Calculated properties

compound & space group & theory & result \\
\hline
LaY4Cu & P4/mmm & HSE06 & DOS near E$_F$ (about ±0.2 eV) 1.170 states/eV per atom; G$_H$ 22.06 GPa; VRH Young's modulus 56.11 GPa; elastic modulus C$_{11}$ 74.38 GPa; elastic modulus C$_{12}$ 25.41 GPa; elastic modulus C$_{13}$ 25.88 GPa \\
SrCu3Zn2 & P6/mmm & AM05 & DOS near E$_F$ (about ±0.2 eV) 0.346 states/eV per atom \\